DFT results

Compound & Symmetry & System & Functional & net spin magnetic moment per cell [Bohr magnetons] & Largest on-site spin moment [Bohr magnetons] \\
\hline
BSeS & P-1 & As substituting for Se, 1 in 12 & rVV10 & 1 & 0.178 \\